DFT results

CaPoF6 [Fm-3m] by HSE06 -> magnetic moment 0.00 μB per atom
GdCuPb [P63mc] by r²SCAN -> density 10.37 g/cm³, energy above competing phases 19 meV/atom, cohesive energy 4.05 eV/atom, states at Fermi level 0.11 per eV per atom
Mg-Ni-Ir compound Mg₂NiIr [Fm3̄m] by r²SCAN -> density 8.75 g/cm³, cohesive energy 4.05 eV/atom, states at Fermi level 0.40 per eV per atom
Pb₂TeBr₂ [R3̄m] by vdW-DF-cx -> magnetic moment 0.00 μB per atom
Cs2BiGaBr6 [Fm-3m] by HSE06 -> computed least direct gap 1.06 eV
CeNi2Sn2 [I4/mmm] by r²SCAN -> formation energy -0.48 eV per atom
BiCl₂F [Pnma] by r2SCAN+D4 -> volume 22.4 Å³ per atom
kesterite Cu₂ZnSiS₄ [I4̄] by HSE06 -> computed band gap 2.98 eV; vs observed: Cu2ZnSiS4 (α): band gap 3.0 eV (approximate value)
Lu2ReO5 [C2/m] by r²SCAN -> shear modulus 75 GPa, Young's modulus 197 GPa
RbFeBr₃ (rubidium iron bromide) [I4/mcm] by r²SCAN -> largest atomic moment 3.47 μB, magnetisation 0.00 T, lead of parallel spins over the best other order -94 meV per magnetic atom; vs observed: RbFeBr3 (P63cm): ordered moment 2 μB (powder, for Fe, 4.5 K, collinear model, one-third of Fe moments zero, neutron diffraction)
K₃TaSe₆ (potassium tantalum selenide) [P4̄2m] by r²SCAN -> formation energy -1.01 eV per atom
LaRh₂As₂ (lanthanum rhodium arsenide) [P4/nmm] by r²SCAN -> density 8.81 g/cm³, energy above competing phases -17 meV/atom, cohesive energy 5.18 eV/atom, states at Fermi level 0.52 per eV per atom
NaFe2NbO6 [R3] by r2SCAN+U -> formation energy -2.21 eV per atom
BeAuF₅ (beryllium gold fluoride) [C2/c] by r2SCAN+rVV10 -> volume 11.8 Å³ per atom
VCrH2 [C2/m] by r²SCAN -> largest atomic moment 2.62 μB, magnetisation 0.00 T, size of the spin polarisation at Fermi level 0.0 %, lead of parallel spins over the best other order -163 meV per magnetic atom
Sm-Rh compound SmRh₅ [F4̄3m] by GGA-PBE -> density 10.97 g/cm³, energy above competing phases 216 meV/atom, states at Fermi level 1.91 per eV per atom
Sc-Ta-Au compound ScTa₂Au₂ [I4/mmm] by r²SCAN -> magnetic moment 0.00 μB per atom
Mn-Pt-Sn compound Mn₅PtSn₂ [Amm2] by r²SCAN -> largest atomic moment 3.92 μB, magnetisation 0.00 T, size of the spin polarisation at Fermi level 0.0 %, lead of parallel spins over the best other order -75 meV per magnetic atom
LiBO2 [P21/c] by r²SCAN -> shear modulus 36.7 GPa, Young's modulus 92 GPa
NaMn₂F₇ (sodium manganese fluoride) [C2/c] by GGA-PBE -> formation energy -2.51 eV per atom
Dy₃Mg₂MoS₈ (dysprosium magnesium molybdenum sulfide) [P4̄3m] by r²SCAN -> density 4.59 g/cm³
KCuAlF₆ (potassium copper aluminum fluoride) [P4̄2₁m] by r²SCAN -> magnetic moment 0.00 μB per atom
Zr₃O₄TeS [P4/nmm] by r2SCAN+rVV10 -> magnetic moment 0.00 μB per atom
KMn₂F₇ (potassium manganese fluoride) [P1̄] by GGA-PBE -> volume 15.9 Å³ per atom
YHfCu2Al [P42/mnm], no spin by r²SCAN -> volume 18.1 Å³ per atom
LiBi₃O₄I₂ [Amm2] by HSE06 -> computed least direct gap 3.26 eV
CsSnI₃ (cesium tin iodide) [P6₃/mmc] by HSE06 -> computed band gap 1.69 eV
NaRuTeO₆ [R3] by r²SCAN -> density 5.52 g/cm³, cohesive energy 4.08 eV/atom
CsLi₅Te₂Cl₂ [C222] by GGA-PBE -> computed least direct gap 2.40 eV
KMnO₂ (potassium manganese oxide) [Pmmn] by r2SCAN+U+rVV10 -> density 4.04 g/cm³
CdGaAlS₄ (cadmium gallium aluminum sulfide) [I4̄] by an optimally tuned hybrid (PBE-based, with a spin-orbit correction) -> computed excess of the least direct gap over the band gap, by the optimally tuned hybrid 0.00 eV
Mn2PtO6 [P42/mnm] by r2SCAN+U -> magnetic moment 0.00 μB per atom